Simulation summary

[DFT (LDA)] MgRuGa (space group Pmmm): E_f = -0.21 eV atom⁻¹
[N12] NbNiCu2 (space group Pmmn): volume = 12.8 Å³/atom
[MS1] Cd2GaBiO6 (space group R3): calculated E_gap = 0.40 eV
[DFT-PBEsol] ZrSi5C4Ge2 (space group P3m1): DOS near EF (about ±0.4 eV) = 0.270 states/eV per atom